At the r2SCAN+rVV10 level, Ag2PbSeS2 in Cmc2_1, no. 36 shows a density of 6.01 g/cm³, an energy above competing phases of 162 meV/atom, a cohesive energy of 3.18 eV/atom and a states at Fermi level of 0.02 per eV per atom.
According to DFT-r2SCAN, Ta4Fe4Si7 in I4/mmm has a density of 9.69 g/cm³, an energy above competing phases of -8 meV/atom, a cohesive energy of 6.02 eV/atom and a states at Fermi level of 0.45 per eV per atom.
According to DFT-r2SCAN, Cs2Li3GaO4 in Ibam, no. 72 has a density of 4.68 g/cm³, an energy above competing phases of -26 meV/atom and a cohesive energy of 3.93 eV/atom.
At the r2SCAN+rVV10 level, AuIn24As7Se48 in P1, no. 1 (nonmagnetic calculation) shows a density of 5.53 g/cm³ and a cohesive energy of 3.23 eV/atom.
According to DFT-r2SCAN, AsSeS in C2/m, no. 12 has a density of 4.34 g/cm³, an energy above competing phases of 120 meV/atom and a cohesive energy of 2.79 eV/atom.
At the r2SCAN+rVV10 level, CuScSnS3 in Pnma, no. 62 shows a density of 4.65 g/cm³, an energy above competing phases of 43 meV/atom and a cohesive energy of 4.64 eV/atom.
At the r2SCAN+rVV10 level, RbMg4As2P in P4/mmm, no. 123 shows a density of 3.02 g/cm³, an energy above competing phases of 26 meV/atom and a cohesive energy of 3.02 eV/atom.
According to r2SCAN+rVV10, HfZn15Sn16Sb16P16 in P1, no. 1 has a density of 5.37 g/cm³, an energy above competing phases of 78 meV/atom, a cohesive energy of 3.08 eV/atom and a states at Fermi level of 0.05 per eV per atom.